r²SCAN predicts that tetragonal Mg5RhPd5Bi intermetallic in P4/nmm has a volume per atom of 16 Å^3/atom. r²SCAN gives rhombohedral Zr6In2P3S6 in R32 a net magnetization of 0.0 Bohr magnetons per atom.